Relaxed structures from a DFT study of an N vacancy near the interface of HfO2 on GaN(0001)

They can include metastable forms and reference structures, such as a clean host or a free molecule. Learned potentials proposed many of the starting structures, and made any amorphous part.

A periodic cell (Ga150H8Hf72N149O146, charge -1), relaxed in HSE06:
525
Lattice="11.037 11.47 0 -11.92 11.47 0 0.3635 -0.1144 23.3649" pbc="T T T"
N -2.558 2.558 0.058
N 2.574 3.923 0.051
N -0.551 4.682 0.095
N -6.586 6.366 0.116
N 4.86 6.374 0.141
N 1.812 6.985 0.117
N -1.23 7.853 0.113
N -10.49 10.225 0.117
N 0.983 10.22 0.135
N -5.202 11.875 0.091
N 6.257 11.863 0.093
N -2.977 14.055 0.089
N -6.148 14.825 0.078
N 5.333 14.819 0.078
N 2.121 15.431 0.118
N -1.68 19.32 0.101
N 0.553 1.545 0.164
N -4.474 8.619 0.221
N 6.978 8.611 0.222
N -7.307 9.324 0.222
N 4.138 9.307 0.249
N 0.12 13.034 0.198
N -0.955 16.177 0.164
N 1.394 18.477 0.159
N -3.483 5.617 0.275
N 9.312 10.893 0.337
N -3.934 17.096 0.291
N -2.155 10.903 0.35
N -8.254 12.415 0.351
N 3.212 12.425 0.374
Ga 4.359 4.548 0.715
Ga 1.233 5.193 0.715
Ga 0.558 8.386 0.745
Ga 3.93 16.019 0.721
Ga 0.102 19.877 0.71
Ga -3.12 20.518 0.735
Ga -0.77 2.866 0.79
Ga -1.654 6.084 0.824
Ga -2.656 9.055 0.76
Ga -8.686 10.567 0.766
Ga 2.78 10.573 0.792
Ga -3.438 12.297 0.798
Ga 8.023 12.279 0.792
Ga -1.194 14.361 0.831
Ga -4.383 15.242 0.788
Ga 7.103 15.234 0.777
Ga 0.81 16.713 0.809
Ga -2.103 17.563 0.837
Ga 3.501 7.566 0.939
Ga -5.635 10.06 0.856
Ga 5.817 10.053 0.866
Ga -6.537 13.075 0.874
Ga 4.938 13.071 0.881
Ga -9.686 13.632 0.866
Ga 1.796 13.653 0.905
Ga 3.118 19.058 0.898
Ga -4.849 6.843 0.953
Ga 6.597 6.84 0.975
Ga -0.34 11.359 1.007
Ga -0.791 22.82 0.986
N 1.314 5.164 2.618
N 4.43 4.561 2.71
N 0.549 8.331 2.748
N 3.999 16.033 2.72
N 0.06 19.84 2.712
N -3.059 20.58 2.734
N -0.831 2.945 2.754
N -3.907 3.8 2.751
N -1.701 6.085 2.772
N -2.573 9.108 2.755
N -5.643 9.958 2.808
N 5.799 9.952 2.811
N -8.748 10.634 2.758
N 2.721 10.659 2.772
N -3.45 12.218 2.763
N 8.006 12.201 2.755
N -6.546 12.995 2.805
N 4.929 13 2.811
N -9.659 13.668 2.799
N 1.82 13.719 2.838
N -1.25 14.458 2.798
N -4.356 15.272 2.76
N 0.904 16.774 2.77
N -2.166 17.556 2.792
N 3.136 19.072 2.823
N -4.812 6.843 2.855
N 6.618 6.839 2.878
N 3.493 7.585 2.868
N -0.371 11.392 2.898
N -0.828 22.85 2.881
Ga 0.493 1.718 3.442
Ga 2.682 4.003 3.356
Ga -0.416 4.744 3.366
Ga -3.451 5.575 3.429
Ga -1.209 7.866 3.426
Ga -4.329 8.649 3.426
Ga 7.105 8.648 3.427
Ga -7.414 9.399 3.408
Ga 4.022 9.388 3.431
Ga 0.985 10.101 3.448
Ga -2.163 10.896 3.428
Ga 9.294 10.888 3.413
Ga -5.208 11.732 3.433
Ga 6.251 11.72 3.439
Ga -8.315 12.419 3.401
Ga 3.159 12.438 3.419
Ga -3.027 13.995 3.418
Ga 8.444 13.975 3.406
Ga -6.141 14.799 3.395
Ga 5.354 14.795 3.396
Ga 2.249 15.52 3.406
Ga -0.851 16.26 3.418
Ga -3.931 17.05 3.442
Ga 4.45 17.791 3.433
Ga 1.351 18.561 3.401
Ga -1.709 19.348 3.389
Ga 0.537 21.587 3.424
Ga 4.821 6.332 3.474
Ga 1.724 6.883 3.505
Ga 0.059 13.201 3.473
N 2.711 4.01 5.315
N -0.424 4.769 5.329
N 0.493 1.737 5.383
N -3.442 5.604 5.38
N 4.776 6.421 5.42
N -1.111 7.887 5.396
N -4.299 8.644 5.381
N 7.118 8.646 5.382
N -7.413 9.394 5.365
N 4.068 9.47 5.373
N 0.964 10.229 5.387
N -2.147 10.927 5.38
N 9.319 10.913 5.368
N -5.217 11.71 5.375
N 6.266 11.72 5.378
N -8.317 12.439 5.351
N 3.169 12.496 5.368
N 0.05 13.253 5.412
N -3.032 14.001 5.382
N 8.454 13.985 5.369
N -6.133 14.795 5.35
N 5.374 14.793 5.351
N 2.263 15.547 5.366
N -0.847 16.296 5.382
N -3.955 17.076 5.393
N 4.481 17.825 5.379
N 1.373 18.579 5.365
N -1.712 19.351 5.359
N 0.517 21.614 5.378
Ga 1.391 5.422 5.711
Ga 2.268 2.254 5.965
Ga -0.815 3.026 6.017
Ga -3.886 3.814 5.989
Ga 4.435 4.598 5.98
Ga -1.65 6.114 5.996
Ga -4.78 6.871 6.007
Ga 6.595 6.885 6.016
Ga -2.506 9.129 6.029
Ga 8.879 9.14 6.025
Ga -5.644 9.913 5.999
Ga 5.81 9.934 6.012
Ga -8.748 10.662 5.991
Ga 2.731 10.714 6.006
Ga 11.093 11.421 5.986
Ga -0.383 11.452 6.007
Ga -3.457 12.204 6.019
Ga 8.023 12.206 6.014
Ga -6.556 12.987 5.962
Ga 4.94 12.996 5.973
Ga 1.831 13.753 5.987
Ga -1.272 14.52 6.036
Ga -4.366 15.279 5.998
Ga 4.038 16.046 5.991
Ga 0.924 16.804 6.007
Ga -2.172 17.578 6.011
Ga 3.146 19.093 5.998
Ga 0.047 19.843 6.015
Ga 3.361 7.779 6.095
Ga 0.771 8.403 6.099
N 1.392 5.392 7.84
N 2.276 2.278 7.912
N 4.486 4.581 7.927
N -5.672 9.914 7.949
N -8.76 10.679 7.94
N 11.096 11.453 7.942
N -6.539 12.969 7.904
N 4.948 12.978 7.916
N 1.837 13.752 7.934
N 7.15 15.278 7.944
N 4.049 16.049 7.935
N -0.799 3.054 7.992
N -1.696 6.115 7.965
N -4.797 6.878 7.969
N 6.671 6.881 7.977
N -2.58 9.162 7.986
N 8.889 9.159 7.984
N 5.81 9.93 7.965
N 2.723 10.699 7.963
N -0.384 11.472 7.964
N -3.454 12.199 7.973
N 8.032 12.204 7.969
N -1.257 14.526 8.012
N -4.343 15.273 7.952
N 0.934 16.809 7.976
N -2.152 17.577 7.976
N 3.138 19.099 7.961
N 0.042 19.854 7.975
N 3.608 7.654 8.062
N 0.477 8.418 8.064
Ga 2.701 4.088 8.48
Ga -8.306 12.481 8.524
Ga 3.182 12.489 8.545
Ga -6.127 14.752 8.525
Ga 5.374 14.756 8.532
Ga 2.287 15.529 8.543
Ga 0.534 1.755 8.576
Ga -0.347 4.871 8.569
Ga -3.461 5.602 8.575
Ga 4.905 6.361 8.605
Ga 1.824 7.139 8.604
Ga -4.345 8.667 8.627
Ga 7.12 8.668 8.638
Ga -7.432 9.414 8.588
Ga 4.053 9.438 8.627
Ga 0.945 10.21 8.591
Ga -2.121 10.933 8.64
Ga 9.355 10.932 8.631
Ga -5.232 11.692 8.578
Ga 6.256 11.701 8.588
Ga 0.088 13.234 8.598
Ga -3.035 13.981 8.582
Ga 8.461 13.987 8.573
Ga -0.833 16.325 8.635
Ga -3.927 17.072 8.581
Ga 4.471 17.832 8.59
Ga 1.377 18.596 8.601
Ga -1.728 19.356 8.642
Ga 0.5 21.655 8.555
Ga -1.278 7.891 8.653
N 2.751 4.053 10.441
N -8.281 12.486 10.45
N -3.494 5.594 10.529
N -7.45 9.423 10.545
N 0.94 10.22 10.526
N -5.224 11.677 10.525
N 6.262 11.685 10.536
N 3.204 12.497 10.472
N 8.455 13.963 10.547
N -6.112 14.729 10.455
N 5.379 14.735 10.46
N 2.323 15.519 10.48
N -3.943 17.064 10.536
N 0.495 21.672 10.491
N 0.564 1.768 10.553
N -0.365 4.866 10.611
N 4.883 6.356 10.579
N 1.796 7.123 10.607
N -1.296 7.888 10.619
N -4.363 8.683 10.583
N 7.115 8.683 10.594
N 4.035 9.44 10.583
N -2.1 10.943 10.608
N 9.38 10.941 10.597
N 0.123 13.247 10.576
N -3.032 13.961 10.556
N -0.819 16.335 10.648
N 4.441 17.834 10.557
N 1.357 18.594 10.585
N -1.732 19.357 10.601
Ga -0.798 3.043 11.046
Ga -4.38 15.261 11.047
Ga 7.113 15.264 11.047
Ga 2.366 2.284 11.097
Ga 4.512 4.531 11.103
Ga 1.465 5.289 11.122
Ga -4.806 6.899 11.138
Ga 6.665 6.899 11.149
Ga 0.469 8.46 11.115
Ga -8.773 10.727 11.073
Ga 2.71 10.738 11.098
Ga 1.927 13.752 11.127
Ga -1.251 14.507 11.07
Ga 4.086 16.007 11.11
Ga 1.023 16.758 11.125
Ga 0.027 19.926 11.113
Ga 3.566 7.665 11.184
Ga 11.14 11.457 11.24
Ga -3.482 12.145 11.159
Ga 8.007 12.149 11.158
Ga -6.53 12.966 11.152
Ga 4.959 12.974 11.166
Ga 3.125 19.133 11.182
Ga -1.767 6.123 11.286
Ga -2.602 9.165 11.343
Ga 8.88 9.167 11.335
Ga -5.707 9.944 11.259
Ga 5.779 9.953 11.276
Ga -0.343 11.462 11.261
Ga -2.221 17.599 11.294
O -0.879 2.798 12.902
O 2.053 5.271 12.941
H -2.644 9.266 12.899
H 8.86 9.261 12.892
O -8.973 11.029 12.858
O 2.501 11.047 12.881
O -1.325 14.265 12.921
O -4.408 15.158 12.921
O 7.075 15.153 12.92
O -7.131 15.697 12.935
O 4.354 15.697 12.937
O 1.608 16.743 12.938
O 2.497 2.401 12.998
O -5.066 6.893 12.982
O 6.414 6.903 12.996
O 0.637 8.639 12.999
O -6.557 12.746 12.955
O 4.925 12.751 12.969
O 2.057 13.881 13.025
O 0.194 20.101 12.986
O 0.335 0.085 13.112
O -2.202 6.229 13.068
O 3.395 7.875 13.082
O -5.83 9.923 13.122
O 5.66 9.933 13.139
O -0.111 11.56 13.135
O -3.615 12.087 13.084
O 7.872 12.083 13.084
O -2.65 17.722 13.071
O 2.954 19.335 13.068
Hf 1.54 7.054 13.883
Hf -3.109 13.946 13.893
Hf 8.381 13.941 13.888
Hf 1.095 18.522 13.886
Hf 0.697 1.936 13.964
Hf 0.253 13.407 13.984
Hf -5.049 5.098 14.082
Hf -5.499 16.572 14.078
Hf -6.335 8.039 14.174
Hf 5.141 8.042 14.185
Hf -8.003 12.299 14.161
Hf 3.481 12.303 14.178
Hf 3.331 4.344 14.325
Hf -10.248 10.206 14.327
Hf 1.231 10.208 14.339
Hf 2.89 15.81 14.321
O 4.698 6.038 14.609
Hf -4.599 11.089 14.607
Hf 6.881 11.088 14.611
O 4.263 17.505 14.607
O -0.032 5.997 14.691
O -0.478 17.467 14.69
O -2.474 4.093 15.046
Hf -2.04 6.181 15.003
O -4.666 9.014 14.981
O 6.805 9.013 15.002
O -2.917 15.57 15.048
Hf -2.488 17.665 15.007
O -10.044 12.284 15.134
O 1.485 3.42 15.18
O -8.398 10.465 15.164
O 3.083 10.466 15.18
O 1.437 12.289 15.154
O 1.038 14.887 15.202
O -1.016 1.823 15.344
O 2.415 5.919 15.421
O -1.459 13.311 15.362
O -7.949 14.002 15.448
O 1.979 17.378 15.41
O 1.452 8.285 15.479
O -6.349 11.855 15.541
O -4.179 13.181 15.492
O 7.308 13.183 15.496
O 3.533 14.01 15.453
O 1.022 19.76 15.463
O -4.037 6.286 15.555
O 5.135 11.859 15.553
O -4.485 17.756 15.556
O -0.152 10.169 15.801
O -5.895 15.559 15.77
O 5.591 15.56 15.775
O -0.588 21.629 15.795
O -2.94 10.743 15.868
O 8.534 10.734 15.871
O -7.188 8.384 16.097
O 4.286 8.39 16.114
O -1.792 7.943 16.224
O -2.235 19.415 16.234
Hf 0.702 4.95 16.325
Hf 0.258 16.427 16.327
Hf -3.64 8.876 16.659
Hf 7.836 8.876 16.678
Hf 10.28 11.644 16.665
Hf -1.202 11.659 16.676
Hf -5.905 13.694 16.689
Hf 5.588 13.699 16.7
Hf -2.092 3.138 16.89
O -1.483 5.253 16.863
Hf -7.289 10.383 16.854
Hf 4.196 10.398 16.867
Hf -2.537 14.619 16.894
O -1.938 16.75 16.863
Hf 2.979 7.138 16.995
Hf -9.403 13.684 17.039
Hf 2.091 13.692 17.041
Hf 2.542 18.593 16.99
O -5.251 10.162 17.149
Hf -0.009 8.593 17.171
O 6.227 10.164 17.169
Hf -0.435 20.05 17.175
O 4.661 5.868 17.302
O 4.22 17.334 17.309
O 2.436 4.352 17.353
Hf -4.79 5.462 17.41
O 1.994 15.819 17.359
Hf -5.237 16.93 17.401
O 0.853 1.17 17.542
O 0.711 6.595 17.516
O 0.404 12.696 17.548
O 0.332 18.079 17.467
O -0.071 3.557 17.559
O -4.37 14.927 17.565
O 7.111 14.922 17.573
O -0.546 15.1 17.632
O -8.363 11.993 17.697
O 3.108 11.997 17.717
O -4.558 7.505 17.885
O 6.9 7.497 17.89
O 2.047 8.897 17.864
O 1.635 20.373 17.853
O -2.11 12.92 18.032
O 9.366 12.904 18.025
O -7.487 14.3 18.092
O 3.994 14.305 18.101
O -0.849 10.21 18.187
O -1.32 21.655 18.178
O -5.796 12.394 18.344
O 5.673 12.39 18.353
O -3.281 9.584 18.673
O 8.172 9.563 18.695
Hf 3.839 4.741 18.781
O -3.063 5.804 18.816
Hf 3.392 16.212 18.798
O -3.507 17.286 18.839
Hf -1.091 5.651 18.858
O -7.063 9.863 18.856
O 4.403 9.855 18.863
Hf -1.55 17.087 18.874
O 3.072 6.722 19.056
O -1.072 7.673 19.12
O 2.629 18.19 19.061
O -1.368 19.103 19.116
Hf 0.05 2.243 19.173
Hf -5.101 10.57 19.171
Hf 6.363 10.569 19.193
Hf -0.387 13.734 19.2
O -6.042 16.315 19.235
O 5.431 16.324 19.243
O 2.138 2.702 19.292
O 1.697 14.211 19.33
O -1.378 3.734 19.607
Hf -7.578 12.618 19.599
Hf 3.904 12.642 19.617
Hf -3.564 7.597 19.705
Hf -8.618 8.903 19.715
Hf 2.838 8.92 19.721
O -1.848 15.183 19.659
Hf -4.087 19.055 19.74
Hf -1.831 10.479 19.955
Hf 9.637 10.464 19.95
O -0.073 0.542 20.288
O -0.513 12.032 20.312
O -5.042 8.913 20.435
O -9.164 10.665 20.374
O 2.316 10.681 20.396
O -3.557 11.638 20.439
O 7.915 11.631 20.448
O 6.398 8.912 20.472
O 1.365 5.093 20.728
O -6.2 11.534 20.739
O -6.371 13.969 20.686
O 5.119 13.984 20.692
O 1.327 7.871 20.829
O 5.272 11.549 20.751
O 0.93 16.591 20.79
O 3.907 4.701 20.93
O 0.931 19.362 20.88
O -2.447 8.744 21.003
O 3.472 16.172 20.954
O -2.882 20.165 20.962
O -1.406 5.901 21.058
O -7.462 7.905 21.127
O 3.974 7.917 21.134
Hf -5.767 15.865 21.146
O -1.851 17.356 21.077
O -4.579 6.462 21.178
Hf 5.722 15.888 21.15
O -5.074 17.918 21.199
O 0.203 2.827 21.265
Hf -0.651 7.837 21.323
O -0.332 9.87 21.265
O -8.966 12.921 21.302
O 2.513 12.942 21.328
O -0.236 14.316 21.299
O -3.99 14.877 21.282
O 7.497 14.893 21.265
Hf -1.069 19.284 21.288
O -0.793 21.327 21.267
Hf 2.155 3.32 21.394
Hf 2.62 6.426 21.417
Hf 1.708 14.81 21.435
Hf -4.826 12.806 21.509
Hf 6.657 12.819 21.52
Hf 2.208 17.906 21.462
Hf -10.491 11.395 21.615
Hf 0.991 11.408 21.64
Hf -1.472 3.917 21.651
Hf -1.922 15.384 21.689
Hf -5.686 8.017 22.069
Hf 5.732 8.011 22.111
H -3.219 5.738 22.65
H -1.685 10.772 22.707
H 9.785 10.774 22.694
H -7.93 12.396 22.699
H 3.528 12.412 22.722
H -3.676 17.222 22.668
